Simulation summary

Zr<sub>4</sub>SeS<sub>7</sub> (No. 160) was studied in r²SCAN, where its average volume per atom equals 24.2 Å3/atom. Sc5Zn4Al (P4/mmm) was studied in GGA-PBEsol, where its mean density of states in a window of roughly ±0.2 eV centred on E<sub>F</sub> equals 0.838 states/eV per atom. Within HSEsol, the (10-10) face of Zr<sub>2</sub>VCo<sub>3</sub> (No. 194) (film thickness 13.0 Å) is found to have a mean density of states in a window of roughly ±0.2 eV centred on E<sub>F</sub> of 0.607 states/eV per atom. The (110) face of CaSc<sub>4</sub>Pd<sub>5</sub> (No. 123) (film thickness 7.0 Å) was studied in GGA-PBEsol, where its mean density of states in a window of roughly ±0.2 eV centred on E<sub>F</sub> equals 0.626 states/eV per atom. Within r²SCAN, V3Rh7 (C2/m) is found to have a shortest interatomic contact of 2.564 Å. A neutral Y vacancy (site 2 of 3) in Y5RhAu4 (P4/mmm) (40-atom cell, from the pure elements) was studied in r²SCAN+SOC (remark: doubtful: it includes the strain energy of another functional's geometry), where its energy of formation equals 2.42 eV. Within optB86b-vdW, Pb substituting for Al (site 3 of 3) in Au<sub>8</sub>Al<sub>3</sub> (No. 167) (substitution level 1/12) (remark: doubtful: it includes the strain energy of another functional's geometry) is found to have a ΔE<sub>sub</sub> of 1.81 eV. Within r²SCAN, Bi substituting for W in ZnWO4 (P2/c) (1 in 8) is found to have a total spin magnetic moment of the cell of 1 Bohr magnetons and a highest spin moment of any atom of 0.128 Bohr magnetons. The (110) face of Cs<sub>2</sub>Rh<sub>2</sub>NiS<sub>4</sub> (No. 69) (film thickness 10.1 Å) was studied in DFT-LDA, where its electron affinity equals 3.59 eV. The (110) face of YScIrNi (No. 216) (film thickness 6.9 Å) was studied in GGA-PBEsol, where its electron work function equals 3.63 eV. Within r²SCAN, the neutral Pb vacancy (site 3 of 3) in Pb<sub>4</sub>SeTe<sub>3</sub> (No. 47) (supercell of 32 atoms) is found to have an average displacement of first-nearest-neighbor atoms away from the defect site of 0.003 Å and a largest displacement magnitude among host-lattice atoms of 0.092 Å. Within r²SCAN, neutral H at an interstitial site in HfWRuC (No. 187) (supercell of 32 atoms) is found to have a largest displacement magnitude among host-lattice atoms of 0.115 Å. Within GGA-PBEsol, Au substituting for Si (6-fold site) in benitoite-type BaSi<sub>4</sub>O<sub>9</sub> (substitution level 1/8) is found to have a total spin magnetic moment of the cell of 1 Bohr magnetons and a highest spin moment of any atom of 0.385 Bohr magnetons. Within r²SCAN, Sb substituting for Sn in SrSnF<sub>6</sub> (No. 149) (substitution level 1/6) is found to have a total spin magnetic moment of the cell of 1 Bohr magnetons and a highest spin moment of any atom of 0.238 Bohr magnetons. Within HSE, a neutral Si antisite on the Mg site (4-fold site) in Mg<sub>4</sub>SnSiO<sub>8</sub> (No. 12) (relative to the pure elements, supercell of 28 atoms) is found to have an energy of formation of 4.48 eV. Within DFT-LDA, a neutral Se self-interstitial in Ta<sub>3</sub>MoS<sub>6</sub>Se<sub>2</sub> (No. 44) (supercell of 24 atoms) is found to have a mean density of states in a window of roughly ±0.4 eV centred on E<sub>F</sub> of 0.362 states/eV per atom. The (010) face of RhCoCuAl<sub>3</sub> (No. 38) (film thickness 4.1 Å) was studied in HSE, where its calculated electronic band gap equals 0.00 eV. Within PET-OMAD-S+D3(BJ) (machine-learned potential), Bi<sub>3</sub>Sb<sub>3</sub>S<sub>4</sub>Te<sub>5</sub> (No. 1) is found to have a K<sub>0</sub> of 45 GPa. The (100) surface of K3F2Br (Immm) (10.7 Å film) was studied in SevenNet-0 (machine-learned potential), where its surface energy σ equals 0.27 J/m². Sn2Se3Te (Cc) was studied in HSE06+D3(BJ), where its calculated electronic band gap equals 0.00 eV. Within WC, YScN2 (Pmmm) is found to have a calculated electronic gap between occupied and empty levels of 0.000 eV. Within DFT-LDA, La<sub>3</sub>BiO (No. 166) is found to have a mean density of states in a window of roughly ±0.4 eV centred on E<sub>F</sub> of 0.995 states/eV per atom. lautite (CuAsS) (No. 62) was studied in DFT-LDA, where its mean density of states in a window of roughly ±0.4 eV centred on E<sub>F</sub> equals 0.107 states/eV per atom. Co substituting for Cu in Ca<sub>2</sub>YCu<sub>2</sub> (No. 127) (substitution level 1/12) was studied in PET-OMat-S (machine-learned potential), where its ΔE<sub>sub</sub> equals 0.66 eV.